Simulation summary

compound, space group, case, theory, remark, result
In1 Rh2 Y2(010) slab, Immm, 8.7 Å slab, PBEsol, -, electron work function 3.8 eV
La2 Ni1 O6 Zn1, C2/m, "neutral zinc vacancy, 40-atom supercell, referenced to the pure elements", HSE06, doubtful: it includes the strain energy of another functional's geometry, energy of formation 6.4 eV
NaAg2Bi3ZrS8, C2/m, -, r2SCAN, -, volume 24 Å^3/atom
Si2 Ti1 V2 W1, Pm, -, r²SCAN+SOC, -, density of states within about 0.4 eV of the Fermi energy 0.657 states/eV per atom